Calculated properties

Formula; Space group; Functional; Atomic volume [A^3/atom]
FeGeSi; Ima2; PET-OMat-S (machine-learned potential); 13